Simulation summary

1. wurtzite AlN: rVV10 E − E(P-6m2) -441.7 meV/atom
2. YNbO4 (space group P21/c), +1.2% biaxial strain in the (001) plane: MACE-MPA-0 (machine-learned potential) strain energy 3.251 meV/atom, average in-plane stress (σxx + σyy)/2 (tensile > 0) 3.150 GPa
3. CsKF2 (space group P4/mmm): PBE+D3 (remark: doubtful) reciprocal of the direction-averaged inverse hole effective mass 1.671 m_e
4. Cd2SeTe (space group R3m, rhombohedral), (0001) biaxial strain, ε∥ = +2%, ε⊥ = 0: PBE+D3(BJ) (remark: without LO-TO splitting) highest optical phonon frequency at Γ 168 cm⁻¹
5. MgPbCs2Br6 (space group Pmm2, orthorhombic): LDA formation energy -1.70 eV per atom
6. FeCuOSe (space group P3m1, trigonal): HSE03 (remark: not the ground state) magnetic moment per atom 1.17 μB/atom
7. TiSe2, sheet: r2SCAN density of states within about 0.2 eV of the Fermi energy 0.249 states/eV per atom
8. AlCuTe2, sheet, ΔL/L0 = +6% along the in-plane direction orthogonal to a shortest lattice vector, other dimensions clamped: PW91 (remark: doubtful) in-plane uniaxial stress (+ tensile, − compressive) 2.800 N/m
9. Co6HfGe6 (space group P6/mmm, hexagonal), -2.4% [1-100] uniaxial strain, lateral dimensions fixed: SevenNet-l3i5 (machine-learned potential) strain energy 5.491 meV/atom, σ_uniaxial (tensile > 0) -5.722 GPa
10. InSc2YN4 (space group P4mm, tetragonal): mBJ reciprocal of the direction-averaged inverse hole effective mass 0.477 m_e
11. ZrHfO4 (space group P-4m2, tetragonal), (001) biaxial strain, ε∥ = +1.5%, ε⊥ = 0: PBEsol (remark: without LO-TO splitting) highest optical phonon frequency at Γ 635 cm⁻¹
12. Sn2Au3Co3 (space group Amm2, orthorhombic), under uniaxial strain of -1% in the [100] direction: PBEsol magnetic moment per atom 0.51 μB/atom